DFT results

Task: estimate the vdW-DF2 result for the (100) surface of Ca2ScCu9 (C2/m) (8.2 Å film) (remark: doubtful: it includes the strain energy of another functional's geometry).
Answer: γ_surf 0.61 J m⁻²

Task: estimate the DFT (r2SCAN) result for a (100) slab of Cu₂BaSb₂ (No. 129) (4.6 Å film).
Answer: γ_surf 0.59 J m⁻²

Task: estimate the SCAN result for the (100) surface of Ga2SbS4 (I4/m) (14.4 Å film) (remark: doubtful: it includes the strain energy of another functional's geometry).
Answer: γ_surf 0.22 J m⁻²

Q: What does DFT (PBEsol) give for a (112̄0) slab of VTi₂ZrN₄ (No. 166) (7.5 Å film)?
A: The γ_surf is 2.70 J m⁻².

Task: estimate the DFT (r2SCAN) result for the (110) surface of WCrFeAl (F-43m) (6.2 Å film) (remark: doubtful).
Answer: γ_surf 2.22 J m⁻²

Q: What does DFT (r2SCAN) give for a (001) slab of In₂PtSc (No. 63) (3.8 Å film)?
A: The γ_surf is 1.32 J m⁻².

Q: What does DFT (r2SCAN) give for a (112̄0) slab of Al₄AgCo₂Ir (No. 166) (6.3 Å film)?
A: The γ_surf is 1.62 J m⁻².

Q: What does optB88-vdW give for the (100) surface of HfRuPdGa (I-4m2) (10.5 Å film) (remark: doubtful: it includes the strain energy of another functional's geometry)?
A: The γ_surf is 2.02 J m⁻².

Q: What does hybrid DFT (HSE06) give for a (101̄0) slab of MnTi₆P₂ (No. 189) (5.9 Å film) (remark: doubtful: it includes the strain energy of another functional's geometry)?
A: The γ_surf is 1.71 J m⁻².

Task: estimate the DFT (r2SCAN) result for the (11-20) surface of BeZnS2 (Cm) (7.2 Å film).
Answer: γ_surf 0.50 J m⁻²

Task: estimate the DFT (LDA) result for a (010) slab of SnNaF₂Br (No. 11) (4.0 Å film) (remark: doubtful: it includes the strain energy of another functional's geometry).
Answer: γ_surf 0.23 J m⁻²

Task: estimate the r2SCAN+SOC result for a (112̄0) slab of Bi₂Na₃K₃ (No. 156) (14.1 Å film) (remark: doubtful: it includes the strain energy of another functional's geometry).
Answer: γ_surf 0.30 J m⁻²

Task: estimate the AM05 result for a (010) slab of CoLaC₂ (No. 9) (13.5 Å film) (remark: doubtful: it includes the strain energy of another functional's geometry).
Answer: γ_surf 1.45 J m⁻²

Q: What does EAM (force field) give for a (110) slab of CuAuPt₄ (No. 123) (5.9 Å film)?
A: The γ_surf is 2.01 J m⁻².

Task: estimate the HSE12s result for a (110) slab of AlZnPdRh (No. 99) (8.5 Å film) (remark: doubtful: it includes the strain energy of another functional's geometry).
Answer: γ_surf 1.65 J m⁻²

Task: estimate the r2SCAN+rVV10 result for a (112̄0) slab of CuNiLa₂Ge₂ (No. 187) (8.3 Å film).
Answer: γ_surf 1.53 J m⁻²

Task: estimate the HSEsol result for a (110) slab of ZnRu₂Y₃ (No. 123) (7.2 Å film) (remark: doubtful: it includes the strain energy of another functional's geometry).
Answer: γ_surf 1.63 J m⁻²

Q: What does mBEEF give for a (101̄0) slab of TiZrGe (No. 189) (18.3 Å film) (remark: doubtful: it includes the strain energy of another functional's geometry)?
A: The γ_surf is 2.19 J m⁻².

Task: estimate the hybrid DFT (HSE06) result for a (112̄0) slab of Al₂AsSb (No. 156) (6.3 Å film).
Answer: γ_surf 0.62 J m⁻²

Q: What does r2SCAN+D3(BJ)-ATM give for a (101) slab of PdLa₂O₂ (No. 139) (11.3 Å film)?
A: The γ_surf is 0.75 J m⁻².

Task: estimate the r2SCAN+SOC result for a (101̄0) slab of Al₅Ag (No. 164) (7.4 Å film).
Answer: γ_surf 0.93 J m⁻²

Task: estimate the BEEF-vdW result for a (001) slab of PdIr₈ (No. 139) (7.7 Å film) (remark: doubtful: it includes the strain energy of another functional's geometry).
Answer: γ_surf 2.74 J m⁻²

Q: What does DFT (PBEsol) give for a (010) slab of Sn₂Au₃ (No. 43) (10.4 Å film)?
A: The γ_surf is 0.59 J m⁻².

Task: estimate the hybrid DFT (HSE06) result for a (100) slab of ZnSr₂PAs (No. 11) (14.1 Å film).
Answer: γ_surf 0.39 J m⁻²

Q: What does hybrid DFT (HSE06) give for a (100) slab of Zn₂MgS₂Te (No. 44) (6.0 Å film)?
A: The γ_surf is 0.36 J m⁻².

Task: estimate the DFT (LDA) result for a (100) slab of PdIrGe₂ (No. 31) (3.6 Å film) (remark: doubtful: it includes the strain energy of another functional's geometry).
Answer: γ_surf 1.35 J m⁻²

Task: estimate the PET-OMAD-S (machine-learned potential) result for a (010) slab of SnAuPd₄ (No. 12) (7.9 Å film).
Answer: γ_surf 1.58 J m⁻²

Q: What does DFT (r2SCAN) give for a (010) slab of InBi₂S₄I (No. 12) (9.8 Å film)?
A: The γ_surf is 0.39 J m⁻².

Task: estimate the DFT (r2SCAN) result for the (10-10) surface of Co5Al (P-62m) (3.7 Å film).
Answer: γ_surf 2.59 J m⁻²

Task: estimate the DFT (r2SCAN) result for a (100) slab of Cd₂SeTe (No. 31) (4.5 Å film).
Answer: γ_surf 0.26 J m⁻²

Q: What does r2SCAN+SOC give for a (100) slab of AlPt₂MgBa (No. 119) (8.6 Å film) (remark: doubtful: it includes the strain energy of another functional's geometry)?
A: The γ_surf is 0.98 J m⁻².

Q: What does r2SCAN+SOC give for a (001) slab of BeRbI₃ (No. 12) (18.0 Å film) (remark: doubtful: it includes the strain energy of another functional's geometry)?
A: The γ_surf is 0.05 J m⁻².